reaction LaCl3(NH3)(g) + e⁻ → LaCl3⁺(g) + NH3(g) + 2e⁻ by r2SCAN-D4//ωB97X-D3(BJ) (remark: not checked against measurements) → 0 K thermochemical threshold energy 11.07 eV
6-cation-layer free-standing (001) slab of C2/m θ-Al2O3, indexed on a 11.8 × 2.9 × 5.6 Å cell, 2×1 cell, with 5 H2O taken up on each face per 34 Å² cell by r2SCAN+rVV10 (remark: not checked against measurements) → effective coordination number (ECN) in cation layer 1 from the surface, top and bottom averaged 4.9, effective coordination number (ECN) in cation layer 2 from the surface, top and bottom averaged 4.9, effective coordination number (ECN) in cation layer 3 from the surface, top and bottom averaged 4.9